Simulation summary

According to HSE06, CaCl2-type platinic oxide has a computed direct gap E_g^dir of 2.04 eV, a density of 11.90 g cm⁻³ and a decomposition energy (negative if stable) of -126 meV/atom. In the lab, PtO2 (P-3m1) shows a density of 10.2 g/cm³. At the an optimally tuned hybrid (PBE-based, with a spin-orbit correction) level, Na2CaZrO4 (space group No. 1) shows a computed E_g,dir − E_g,fund (OT hybrid functional) of 0.04 eV. According to HSE06, LiLa4CuO8 (space group No. 65) has a computed band gap of 2.68 eV. According to r2SCAN+rVV10, KMgBi (space group P4/nmm) has a density of 4.57 g cm⁻³, a decomposition energy (negative if stable) of -153 meV/atom and an atomisation energy per atom of 2.38 eV/atom. According to DD-RSH-CAM, magnesium tetraborate (MgB4O7) (space group No. 148) has a computed difference between the lowest direct and fundamental band gaps (E_dir − E_g) in DD-RSH-CAM of 0.01 eV. According to PBEsol with the coupling to phonons, Cu3AlS4 (space group No. 215) has an electronic heat capacity coefficient γ_el of 17.82 mJ/(mol K²). According to PBEsol, Ca3CuCd5 (space group No. 164) has an average volume per atom of 22.9 Å^3/atom. According to r2SCAN+rVV10, half-Heusler hafnium nickel stannide (space group No. 216) has a magnetic moment of 0.00 μB/atom. According to linear response in PBEsol, Sr2Cu2Ga (space group P-3m1) has an electron-phonon mass enhancement parameter λ of 0.32. According to r2SCAN+rVV10, Ca2ZnN2 (space group I4/mmm) has a K_0 of 91 GPa. According to r2SCAN, Ca2AcHF6 (space group No. 44) has a decomposition energy (negative if stable) of 50 meV/atom. At the r2SCAN+rVV10 level, Zn2P2Se6 (space group P-31m) shows an average electron effective mass of 0.20 m₀.